First-principles data

- bare molybdenum(110), reaction C2H3O* → CH3* + CO* at a full inhibitor layer of acetic acid (bound by AcOH → C2H3O* + O* + ½ H2; 3.9 per nm²), surface cell area 1.54 nm²: transition-state theory on optB88-vdW//r2SCAN+rVV10 (remark: r2SCAN+rVV10 missed its lab check on layers' densities and losses; faster ways of decomposing weren't searched; the product can fall back, so it assumes a further step that takes 1 s; the products may lie far above their lowest places; with estimated vibrations) log10 of the net rate per site in s⁻¹, ignoring competing reactions (150 °C) -11.1
- a-Al₂O₃ with a surface OH coverage of 7.2 per nm², reaction O-H* + MoO2(acac)2 → O-MoO2(acac)* + Hacac (MoO2(acac)2 = bis(acetylacetonato)dioxomolybdenum) at a full inhibitor layer of (dimethylamino)trimethylsilane (bound by SiMe3(NMe2) + H* → SiC3H9* + C2H7N; 2.7 per nm²), less one molecule per cell,, 1.11 nm² periodic slab, gas held at 10 Pa: transition-state theory on HSE06-D3(BJ)//r2SCAN+rVV10 (remark: not checked against measurements; crowded by its periodic images; one patch of a glass that a learned potential made; the slab has a lower form; with estimated vibrations) log10 of the net rate per site in s⁻¹, ignoring competing reactions (150 °C) 1.0, log10 of the net rate per site in s⁻¹, ignoring competing reactions (250 °C) 2.0, log10 of the net rate per site in s⁻¹, ignoring competing reactions (350 °C) 1.1
- amorphous HfO2 with 6.7 OH per nm², reaction O-H* + Hf(MeCp)2Me(OMe) → O-Hf(MeCp)2Me* + MeOH (Hf(MeCp)2Me(OMe) = methoxo(methyl)bis(methylcyclopentadienyl)hafnium) at a full inhibitor layer of ethanol (bound by EtOH + OH* → C2H5O* + H2O; 5.9 per nm²), 1.19 nm² cell: ωB97M-V//r2SCAN+rVV10 (remark: not checked against measurements; a surface atom is drawn up, over an unknown barrier; an unconfirmed saddle; one patch of a glass that a learned potential made) transition-state energy (relative to the separated reactants) 1.96 eV, activation barrier (from the adsorbed state) 2.98 eV, shift of the transition-state energy by the inhibitor (inhibited less uninhibited surface, each at its best site) 2.70 eV
- (OH + H)/Si(100)-(2×1) (1 OH and 1 H per dimer, all OH on the same side of the row), MoOCl4 adsorbed, 1.18 nm² periodic slab, gas held at 10 Pa: transition-state theory on optB88-vdW//r2SCAN+rVV10 (remark: not checked against measurements; an electron probably moves on adsorption) log10 of the equilibrium fractional coverage by the intact molecule, ignoring reactions (250 °C) -1.2
- bare ruthenium(0001), reaction C3H7O* + H2O → iPrOH + OH* at a full inhibitor layer of isopropanol (bound by iPrOH → C3H7O* + ½ H2; 3.8 per nm²), 1.57 nm² periodic slab, gas held at 10 Pa: transition-state theory on rev-vdW-DF2//r2SCAN+rVV10 (remark: r2SCAN+rVV10 missed its lab check on layers' densities and losses; a lower path may exist; a structure isn't fully relaxed; includes a rearrangement of the surface; the loss may only thin the layer) log10 of the net rate per site in s⁻¹, ignoring competing reactions (150 °C) -1.2, log10 of the net rate per site in s⁻¹, ignoring competing reactions (250 °C) -0.8, log10 of the net rate per site in s⁻¹, ignoring competing reactions (350 °C) -0.5, log10 of the net rate per site in s⁻¹, ignoring competing reactions (450 °C) -0.3
- Ge(100)-(2×1), with one H on each dimer atom, reaction Ge-H* + MoCl5 → Ge-MoCl4* + HCl, 1.28 nm² cell, gas at 10 Pa: transition-state theory on r2SCAN+rVV10 (remark: this method missed its lab check on sticking probabilities) log10 of the reverse rate constant in s⁻¹ (250 °C) 8.4, log10 of the reaction probability per collision (250 °C) -0.9
- bare TiN(100) slab, reaction [C4H9S]* + RuCpEt(CO)2 → [C4H9S]Ru(C5H5)Et(CO)* + CO (RuCpEt(CO)2 = dicarbonyl(cyclopentadienyl)(ethyl)ruthenium) at a full inhibitor layer of butanethiol (bound by BuSH → C4H9S* + ½ H2; 5.6 per nm²), less one molecule per cell,, 1.78 nm² periodic slab, gas held at 10 Pa: transition-state theory on r2SCAN+rVV10 (remark: not checked against measurements; a higher saddle may lie on the way; from a constrained structure, not a true saddle; its electronic state is in doubt; the reference layer relaxed to a lower form; with estimated vibrations) Arrhenius activation energy of the reaction from the adsorbed state (250 °C) 3.26 eV, log10 of the prefactor of the reaction from the adsorbed state in s⁻¹ (250 °C) 12.0, log10 of the rate constant of the reaction from the adsorbed state in s⁻¹ (250 °C) -19.4
- Si₀.₅Ge₀.₅(100) surface in which each Si–Ge dimer has OH on Si and H on Ge, with the OH alternating between the two sides of the row, reaction O-H* + Hf(NMe2)4 → O-Hf(NMe2)3* + HNMe2 (Hf(NMe2)4 = tetrakis(dimethylamido)hafnium), 1.22 nm² periodic slab, gas held at 10 Pa: transition-state theory on rev-vdW-DF2//r2SCAN+rVV10 (remark: this method missed its lab check on sticking probabilities; an upper limit; no saddle was found; one random arrangement of the alloy) log10 of the net rate per site in s⁻¹, ignoring competing reactions (150 °C) 4.1, log10 of the net rate per site in s⁻¹, ignoring competing reactions (250 °C) 4.1, log10 of the net rate per site in s⁻¹, ignoring competing reactions (350 °C) 4.0, log10 of the net rate per site in s⁻¹, ignoring competing reactions (450 °C) 4.0